With r²SCAN, we obtain for GaPtTi [P6_3/mmc] a reflectance (450 nm) of 49 %, a reflectance (550 nm) of 53 %, a reflectance (633 nm) of 54 % and a reflectance (650 nm) of 54 %.
With r²SCAN, we obtain for GaMgSrZn2 [I4mm] a reflectance (450 nm) of 57 %, a reflectance (550 nm) of 63 %, a reflectance (633 nm) of 63 % and a reflectance (650 nm) of 63 %.